First-principles data

Y2AuZn4Al3 (P-4m2) was studied in r²SCAN, where its aluminum 3p occupation number per atom equals 3.0 and its E_F-referenced center of mass of the occupied Al 3p partial DOS equals -2.85 eV.
Within r²SCAN, Co2 Mo1 Ta3 (Fmm2, orthorhombic) is found to have a tantalum 5d occupation number per atom of 4.0, an E_F-referenced center of mass of the occupied Ta 5d partial DOS of -2.40 eV, a molybdenum 4d occupation number per atom of 5.3, an E_F-referenced center of mass of the occupied Mo 4d partial DOS of -2.33 eV, a cobalt 3d occupation number per atom of 7.8 and an E_F-referenced center of mass of the occupied Co 3d partial DOS of -2.28 eV.
Within r2SCAN+rVV10, C19H11Cl2CuN3OS2 (P-1) is found to have a nitrogen 2p occupation number per atom of 3.5, a band center ε_2p − E_VBM of occupied N states of -5.20 eV, a hydrogen 1s occupation number per atom of 0.7, a band center ε_1s − E_VBM of occupied H states of -6.41 eV, a sulfur 3p occupation number per atom of 3.7 and a band center ε_3p − E_VBM of occupied S states of -4.33 eV.
Within r²SCAN, Mg1 O6 Sn1 Te1 (P-31c, trigonal) is found to have a tellurium 5p occupation number per atom of 1.2, a band center ε_5p − E_VBM of occupied Te states of -5.37 eV, an oxygen 2p occupation number per atom of 5.1 and a band center ε_2p − E_VBM of occupied O states of -2.38 eV.